Simulation summary

With HSE, we obtain for Zr$_2$N$_2$Te (P6$_3$/mmc, No. 194) a second-order elastic constant C$_{33}$ of 239.9 GPa, a second-order elastic constant C$_{44}$ of 77.28 GPa, a VRH Poisson's ratio of 0.292, a longitudinal wave speed c$_L$ in a polycrystal of 5.940 km/s, a transverse acoustic velocity v$_T$ in polycrystalline form of 3.220 km/s and a Debye temperature (elastic) of 420.2 K.

Calculations on CsK$_3$Cl$_4$ (Cmmm, No. 65) (biaxially strained by +3% in the (010) plane) with HSE06+BSE yield a binding energy E$_{bind}$ of the lowest momentum-direct exciton of 1.186 eV, a lowest bright exciton energy of 4.863 eV and a refractive index n at 589 nm with electron-hole interaction of 1.686.

Calculations on Ti$_2$N$_2$O (I4/mmm, No. 139) (using the Hf$_2$N$_2$O cell parameters) with M06-2X yield a theoretical minimum direct band gap of 4.958 eV.

Measurements on P3N5 (amorphous) find an optical gap of 5.1 eV (film, approximate value). Calculations on γ-P$_3$N$_5$ with HSE yield a theoretical band gap of 4.2 eV.

With MACE-MPA-0 (machine-learned potential), we obtain for ScInAl$_2$O$_6$ (P$\bar{3}$m1, No. 164) (P = 4 GPa) a volume of 11 Å3/atom.

Calculations on AuSnBi (F-43m) with r²SCAN yield a ⟨v$_F$⟩ of 7.416 10⁵ m/s.

With r²SCAN, we obtain for Cu4Ni2Sn3Sb3 (R32) (+2% biaxial strain in the (11-20) plane) (remark: without LO-TO splitting) a top zone-centre optical mode of 219 1/cm.

Calculations on MgSnPbAs$_2$ (Cm, No. 8) with MACE-MPA-0 (machine-learned potential) yield a maximum zone-centre vibrational frequency of the computational cell of 176.9 1/cm and a ΔE$_{mix}$ vs. R$\bar{3}$m MgSn$_2$As$_2$ and R$\bar{3}$m MgPb$_2$As$_2$ of 2.277 meV atom⁻¹.

With r²SCAN, we obtain for Ga3Al3P2Sb4 (P3m1) (+1.5% uniaxial strain along [11-20]) (remark: without LO-TO splitting) a top zone-centre optical mode of 418 1/cm.

With AFQMC, we obtain for Al$_2$SiSe (I$\bar{4}$2d, No. 122) a cohesive energy of 4.013 eV atom⁻¹.

With DFT-LDA, we obtain for Al$_4$NSb$_3$ (I$\bar{4}$2m, No. 121) (ε = +4.5% along [110], all other strain components zero) a D(E) averaged from about 0.2 eV below to about 0.2 eV above E$_F$ of 0.122 states/eV per atom.

With PET-MAD-S 1.6 (machine-learned potential), we obtain for CsBa$_2$O$_6$At (R$\bar{3}$, No. 148) a lowest zone-center optical phonon frequency (negative if imaginary) of 74.99 1/cm.